Calculated properties

When the etch step (*Ge)(*Si)(*SiH)Ge(OH) + H2O(g) → (*Ge)(*SiH)Ge(OH)2 + *SiH (H2O breaking the Ge-Si back bond) on Si<sub>0.5</sub>Ge<sub>0.5</sub>(100)(2×1) with two H per dimer (one on each atom) (initial d(Ge–O) = 1.81 Å, d(Ge–Si) = 2.40 and 2.48 Å, d(Ge–Ge) = 2.45 Å at the reacting Ge, cleaved bond 2.40 Å, cell area 1.22 nm²) is calculated with HSE06-D3(BJ)//r²SCAN+rVV10 with a ωB97M-V cluster correction (remark: not checked against measurements; one random arrangement of the alloy), the E<sub>ads</sub> = E(surface + reactant) − E(surface) − E(reactant) is -0.47 eV and the ΔE (separated reactants → product) is 0.29 eV.

When a Cl atom (bonded to Ta; Cl-Ta 2.37 Å; one of 4 alike) of intact adsorbed TaCl5 on F-covered Si(100)-p(2×1) with all dimers doubly occupied (one F per dimer Si) (surface coverage 0.85 nm⁻²) is calculated with r²SCAN ΔSCF on r²SCAN+rVV10 geometries (remark: its lab check passed, but had no case like this), the Cl 2p3/2 core-level binding energy (CLBE, from the surface's pre-adsorption vacuum level, aligned to one measured peak) is 204.73 eV.

We ran B3LYP-D4/C-PCM on the second intermediate in the aqueous cleavage of the Si-N bond of Si(NH2)(OH)2-NHSiH3 (a cluster model of silicon nitride) by HF with H3PO4 (3 further explicit waters, etchant at 1 mol/L, its parts already together, associative path; at this point: adduct) and found that its Si–N_LG distance (LG: leaving group) is 1.963 Å.

We ran hybrid DFT (HSE06) on Hf on La's site next to Sr on La's site in hexagonal La2O3 in P-3m1 (charge +1, spin 1/2, about C1 symmetry, nucleus: Hf with 5 O at 2.01 to 2.12 Å, part of the defect, 3.1 Å from the atom with the most spin) (remark: a lower, rearranged state exists; the isotropic part lacks core polarization) and found that its hafnium-177 hyperfine interaction tensor eigenvalue closest to zero is -11.2 MHz, its principal component of A(¹⁷⁷Hf) with the second-largest magnitude is -11.7 MHz and its hafnium-177 hyperfine interaction tensor eigenvalue farthest from zero is -12.8 MHz.

When a surface Rh atom (bonded to H and 9 Rh; level with the adsorbate-free surface's top heavy atom; one of 6 alike) beside reacted SiH3(NEt2) (split into C4H10NSi (on Rh) and 3 × H (on Rh)) on bare Rh(111) surface (surface coverage 1.01 nm⁻²) is calculated with r²SCAN on r²SCAN+rVV10 geometries (remark: other products may be lower), the Rh Bader charge (ground state) is -0.01 e and the Q<sub>Bader</sub> of Rh (final state, incl. core-hole charge) is -0.13 e.

We ran rev-vdW-DF2 on SiH<sub>3</sub>N(CH<sub>3</sub>)<sub>2</sub>(ads) → SiH<sub>2</sub>N(CH<sub>3</sub>)<sub>2</sub>(ads) + H(ads) on WSi<sub>2</sub>(112) (tetragonal, Si termination, Br precoverage 6.4 nm⁻²) (A = 1.24 nm²) (remark: the layer has a lower arrangement that the search missed; the surface itself rearranges; the layer rearranges into a higher form than its reference, and a lower one may exist; DFT didn't follow the whole path) and found that its d<sub>TS</sub>(Si-H), breaking bond is 1.59 Å, its TS imaginary mode frequency with a frozen slab (absolute value) is 167 cm⁻¹, its net adsorbate charge at the transition state from Bader analysis is -0.38 e and its ZPE correction to E<sub>a</sub>,fwd is 0.02 eV.

When a vacant Ga site with added H near the interface between amorphous HfO<sub>2</sub> and the amorphous InGaZnO<sub>4</sub> beneath it (depth in a-InGaZnO<sub>4</sub> = 1.0 Å, relative to interface 1) is calculated with hybrid DFT (HSE06) (remark: one site in one model; includes a wider rearrangement of the stack; an unsure charge correction; a broken-symmetry spin state; its depth differs with its charge; this method missed its lab check), the ε(+4/+1) − E<sub>VBM</sub>, a-InGaZnO<sub>4</sub> is 1.31 eV.

We ran a mean-field microkinetic model on optB88-vdW//rev-vdW-DF2 (worse than guessing on published processes) on the Mo(PhEt)2/purge/H<sub>2</sub>/purge sequence for thermal Mo ALD on Mo(111) (doses: 10 Pa for 2 s then 100 Pa for 10 s, with 5 s purges, PhEt: ethylbenzene) (remark: this model missed its lab check; the precursor already loosens a ligand as it lands; the model has no sink for the precursor's carbon, so any that stays limits growth; no growth of Mo, with solid C favoured; that may be false, as this functional puts deposition too far uphill) and found that its net growth per cycle (GPC) of Mo at 100 °C is 0.00 atoms/nm².

We ran DFT-PBEsol on wurtzite GaN with Ca on 8.33% of the cation sites and Hf on 8.33% of the cation sites ((0001) film at 0% biaxial strain, one quasi-random Ga40Ca4Hf4N48 cell, uniform polarization reversal through the layered hexagonal structure) (remark: the same calculation in r2SCAN+rVV10 missed its lab check; real films switch at far lower fields) and found that its intrinsic coercive field for forward switching, from the steepest slope of the energy path is 33.3 MV/cm and its homogeneous-switching coercive field from the path's steepest slope, backward is 32.2 MV/cm.

When an O atom (bonded to 1 In and 2 Ga; 2.57 Å from the defect) at interstitial H (charge -1; as a hydroxyl; nearest metals Ga at 2.2 Å, Zn at 2.3 Å, In at 2.4 Å, In at 3.0 Å and In at 3.0 Å) in amorphous In-Ga-Zn-O (In:Ga:Zn = 2:1:1) is calculated with DFT (r2SCAN) (remark: such values missed their lab check; a learned potential made the glass; it may ionize in a larger cell; metals trap two of the electrons, and in HSE06 such forms are almost never as stable as charge +1), the ¹⁷O quadrupole coupling C_Q (eQV_zz/h) is 5.54 MHz and the electric field gradient asymmetry parameter is 0.43.

We ran DFT-PBEsol on S substituting for Si at the coincidence interface of B20 CoSi(001) with bcc Ta(110) (one solute atom per 1.15 nm², with Ta strained 2.7% and -3.2% to fit a 6:15 surface-cell match at 1° rotation) (remark: not checked against measurements; an idealized interface, with no sites tried inside the Ta; the interface was relaxed in a higher electronic state) and found that its E<sub>seg</sub> at the most stable segregation site, relative to a substitutional site in bulk CoSi (negative if bound) is -1.43 eV.

When Ge diffusion along the Σ5(310)[001] STGB in fcc Au is calculated with DFT-PBEsol (remark: the same calculation in r2SCAN missed its lab check), the E(Ge_Au + V_Au pair) − E(most stable Ge state there) is 0.14 eV.

We ran hybrid DFT (HSE06) on P on Si's site next to Ti on Hf's site in HfSiO4 in I41/amd (charge -2, spin 1/2, about C1 symmetry, nucleus: Ti with 7 O at 2.05 to 2.55 Å, part of the defect and with the most spin) (remark: transition-metal guests' couplings missed their lab check; much of the isotropic part may be the PAW potential's error; the orbital term is left out, and may be large) and found that its smallest-magnitude principal value of the ⁴⁷Ti hyperfine tensor is 23.9 MHz, its principal titanium-47 hyperfine parameter of intermediate magnitude is 36.2 MHz, its ⁴⁷Ti hyperfine matrix eigenvalue with the largest absolute value is 85.2 MHz and its core-polarization (CP) term of the ⁴⁷Ti contact hyperfine interaction is 64.1 MHz.

We ran DFT (r2SCAN) on a substitutional P impurity at the C site complexed with a substitutional Cl impurity at the C site in 4H-silicon carbide (polytype 4H, total charge Q = 0, local symmetry Cs) and found that its interatomic distance d_P–Si from the defect P, averaged over 4 adjacent Si atoms is 2.119 Å and its total magnetic moment (spin contribution) is 0 Bohr magnetons.

We ran harmonic transition-state theory on optB88-vdW//rev-vdW-DF2 on the reaction Me-amd* → CH3CNCH3* + CH3N* on Al/Cu-terminated θ-CuAl2(101) (Me-amd: N,N'-dimethylacetamidinate) (remark: the same calculation in rev-vdW-DF2 missed its lab check on barriers) and found that its log10 k<sub>fwd</sub> (s⁻¹) at 200 °C is 2.5, its log10 k<sub>fwd</sub> (s⁻¹) at 300 °C is 4.3, its log10 k<sub>fwd</sub> (s⁻¹) at 400 °C is 5.6 and its log₁₀(k_−1/s⁻¹), reverse step, per site with θ = 1 for each reacting adsorbate, T = 300 °C is 1.8.

When gaseous SF5 (name: sulfur pentafluoride) is calculated with binary-encounter-Bethe (BEB) theory on G0W0 levels//ωB97X-D3(BJ) (remark: not checked against measurements), the total EI cross section (12 eV) is 0.00654 Å², the total EI cross section (15 eV) is 0.0861 Å², the total EI cross section (20 eV) is 0.848 Å², the total EI cross section (30 eV) is 3.31 Å², the total EI cross section (50 eV) is 6.27 Å² and the total EI cross section (70 eV) is 7.63 Å².